We ran HSE06 on tetragonal Ag2Cu2TiTe4 [I-42m] (+0.75% biaxial strain in the (001) plane) and found that its volume is 27.3 Å³/atom.
When hexagonal ScCu2Sn3 [P6/mmm] is calculated with GGA-PBEsol, the volume is 21.3 Å³/atom.